DFT results

Formula  Space group  Functional  net magnetic moment excluding Pr 4f moments [μB per formula unit]
PrCeH$_{2}$Cl$_{4}$  P$\bar{6}$m2, No. 187  r²SCAN+rVV10  0.00